crystal  symmetry  functional  bulk modulus B [GPa]
ScNiRhZn  F-43m, No. 216  DFT (r2SCAN)  153
MnPdIrO6  P-31c, No. 163  r2SCAN+U  108
Na3NpO4(OH)2  Fdd2  DFT (r2SCAN)  41
CoNi9Cu2  P4/mmm  DFT (r2SCAN)  210
MoN2F5  Immm  r2SCAN+U+rVV10  18
Ir2HfIn  I4/mmm  DFT (r2SCAN)  220
SrPd3Al5  Cmcm, No. 63  DFT (r2SCAN)  95
Y2MgPtO6  R3  DFT (r2SCAN)  129
Cs3Bi2  C2/c, No. 15  r2SCAN+rVV10  12
Ba5Ge4  C2/m, No. 12  DFT (r2SCAN)  28
La3FeGaS7  P63, No. 173  DFT (r2SCAN)  59
thallium bismuth telluride (TlBiTe2)  R-3m, No. 166  r2SCAN+rVV10  35